First-principles data

Na1 Sb1 Te2 (R3m, rhombohedral) was studied in DFT-PBEsol, where its bulk elastic modulus equals 31 GPa.
Within DFT-PBEsol, yttrium dodecaboride (Fm-3m, cubic) is found to have a bulk elastic modulus of 225 GPa.